r2SCAN run on CaAu₄Al₃ (space group P4/mmm) finished: states at the Fermi level = 0.34 per eV per atom
r2SCAN run on VW7 (space group P4/mmm) finished: states at the Fermi level = 0.36 per eV per atom